Simulation summary

We ran MS0 on the (100) surface of SrHfPt in P4/nmm, no. 129 (film 4.7 angstroms in thickness) (remark: doubtful: it includes the strain energy of another functional's geometry) and found that its specific surface energy is 0.99 J/m².

When the (11-20) surface of Nb3MoAl2C2 in P3m1, no. 156 (film 4.6 angstroms in thickness) is calculated with r2SCAN, the specific surface energy is 2.61 J/m².

When the (100) surface of Fr2PtH2 in I4/mmm (6.6 Å film) is calculated with MS-PBEl (remark: doubtful: it includes the strain energy of another functional's geometry), the specific surface energy is 0.47 J/m².

We ran SevenNet-0 (machine-learned potential) on the (10-10) surface of CaNi2 in P63/mmc, no. 194 (film 4.3 angstroms in thickness) and found that its specific surface energy is 0.86 J/m².

When the (010) surface of RbGaP in C2/m, no. 12 (film 4.0 angstroms in thickness) is calculated with r²SCAN+SOC, the specific surface energy is 0.35 J/m².

When the (110) surface of LaPd2Sn2 in C2/m (13.0 Å film) is calculated with r2SCAN, the specific surface energy is 1.10 J/m².

We ran HSE06 on the (10-10) surface of Y3NiGa3Si2 in P-62m, no. 189 (film 5.9 angstroms in thickness) (remark: doubtful: it includes the strain energy of another functional's geometry) and found that its specific surface energy is 1.18 J/m².

When the (110) surface of beta-SrHN (film 10.4 angstroms in thickness) is calculated with PBEsol, the specific surface energy is 0.54 J/m².

We ran PET-MAD-S 1.6 (machine-learned potential) on the (11-20) surface of Cd3Zn2S2Se3 in R3m, no. 160 (film 8.2 angstroms in thickness) and found that its specific surface energy is 0.34 J/m².

When the (001) surface of BaRh4Sn6 in I-42m, no. 121 (film 4.8 angstroms in thickness) is calculated with PBEsol, the specific surface energy is 1.12 J/m².

We ran PBEsol on the (110) surface of ZrRuFeSn in F-43m, no. 216 (film 8.9 angstroms in thickness) and found that its specific surface energy is 2.04 J/m².

We ran HISS on the (100) surface of Ag2Se in Pnma (10.5 Å film) (remark: doubtful: it includes the strain energy of another functional's geometry) and found that its specific surface energy is 0.32 J/m².

When the (110) surface of Pd5Ag4Zn in P4/mmm (8.0 Å film) is calculated with HSE06 (remark: doubtful: it includes the strain energy of another functional's geometry), the specific surface energy is 1.15 J/m².

We ran LAK on the (10-11) surface of CdPbO3 in R-3, no. 148 (film 9.3 angstroms in thickness) (remark: doubtful: it includes the strain energy of another functional's geometry) and found that its specific surface energy is 1.24 J/m².

We ran r2SCAN on the (001) surface of MgZnTe2 in Pnma (11.5 Å film) and found that its specific surface energy is 0.33 J/m².

When the (10-10) surface of CrIr5 in P-62m, no. 189 (film 12.2 angstroms in thickness) is calculated with r2SCAN (remark: doubtful: it includes the strain energy of another functional's geometry), the specific surface energy is 3.45 J/m².

When the (100) surface of Sr2ZnPAs in Cmc21, no. 36 (film 8.4 angstroms in thickness) is calculated with optB88-vdW (remark: doubtful: it includes the strain energy of another functional's geometry), the specific surface energy is 0.99 J/m².

When the (010) surface of Pb2Sn2SeTe3 in C2/m (6.7 Å film) is calculated with r2SCAN, the specific surface energy is 0.46 J/m².

When the (110) surface of Zn2OS in I-42d, no. 122 (film 8.7 angstroms in thickness) is calculated with optB86b-vdW (remark: doubtful: it includes the strain energy of another functional's geometry), the specific surface energy is 0.81 J/m².

When the (010) surface of V2Ni13 in P-1 (11.4 Å film) is calculated with PBEsol, the specific surface energy is 3.10 J/m².

We ran r²SCAN+SOC on the (100) surface of BaNiGe in Pnma, no. 62 (film 11.7 angstroms in thickness) and found that its specific surface energy is 0.75 J/m².

We ran HSE06 on the (10-10) surface of Co5Al in P-62m, no. 189 (film 7.4 angstroms in thickness) (remark: doubtful: it includes the strain energy of another functional's geometry) and found that its specific surface energy is 1.49 J/m².

When the (001) surface of inverse perovskite Ba3GeO in Pnma, no. 62 (film 7.4 angstroms in thickness) is calculated with PBEsol, the specific surface energy is 0.39 J/m².

When the (111) surface of Ni6In2N in Fm-3m (17.3 Å film) is calculated with HSE06 (remark: doubtful: it includes the strain energy of another functional's geometry), the specific surface energy is 1.43 J/m².

We ran MACE-MPA-0 (machine-learned potential) on the (11-20) surface of Rb2K2CdP2 in R-3m, no. 166 (film 14.5 angstroms in thickness) and found that its specific surface energy is 0.23 J/m².

When the (100) surface of In3PAs2 in I-4m2 (8.5 Å film) is calculated with PBEsol, the specific surface energy is 0.59 J/m².

We ran HISS on the (110) surface of RhGaO4 in I41md, no. 109 (film 11.2 angstroms in thickness) (remark: doubtful: it includes the strain energy of another functional's geometry) and found that its specific surface energy is 1.45 J/m².

When the (010) surface of BeZnSe2 in Pmc21, no. 26 (film 19.8 angstroms in thickness) is calculated with HSE06, the specific surface energy is 0.41 J/m².

When the (001) surface of TaW2Mo8 in C2/m, no. 12 (film 17.8 angstroms in thickness) is calculated with PBEsol, the specific surface energy is 3.61 J/m².

When the (110) surface of VMnFeAl in F-43m (6.0 Å film) is calculated with vdW-DF2 (remark: doubtful: it includes the strain energy of another functional's geometry), the specific surface energy is 1.95 J/m².

When the (11-20) surface of LiN3 in R-3m, no. 166 (film 4.9 angstroms in thickness) is calculated with sX-LDA (remark: doubtful: it includes the strain energy of another functional's geometry), the specific surface energy is 0.25 J/m².

When the (010) surface of LuNi in Pnma, no. 62 (film 6.0 angstroms in thickness) is calculated with MACE-MPA-0 (machine-learned potential), the specific surface energy is 1.20 J/m².